formula; system; functional; remark; result
hydrogenated amorphous silicon carbide (SiC:H) with 42% H (modelled as Si40C44H60); reaction Si-Si + H2O → Si-OH + H-Si of one molecule with one Si-Si bond, at one 2.49 Å bond picked for a low product, with the attacked Si bonded to 1 H, 2 C and 1 Si, and the leaving Si to 3 C and 1 Si at angles of 98°, 107° and 135° to the bond, with the molecule beside it, before it reacts; r2SCAN+rVV10; the glass is a bond-switching model; "Bader charge of the attacked Si 2.14 e; Bader charge of the leaving Si 1.84 e; Bader charge of the molecule's O -1.24 e; Bader charge of the transferred H 0.60 e"
a-SiCN:H with 39 at.% H (modeled as Si36N22C28H54); reaction Si-N + H2O → Si-OH + H-N of one molecule with one Si-N bond, at one 1.77 Å bond picked for a low transition state, with the attacked Si bonded to 2 N and 2 C, and the leaving N to 1 H and 2 Si at angles of 116° and 118° to the bond, at the transition state; r2SCAN+rVV10; "the glass is a bond-switching model; leaves out any barrier to the bond's final parting"; "Bader charge of the attacked Si 2.91 e; Bader charge of the leaving N -1.82 e; Bader charge of the molecule's O -1.35 e; Bader charge of the transferred H 0.58 e"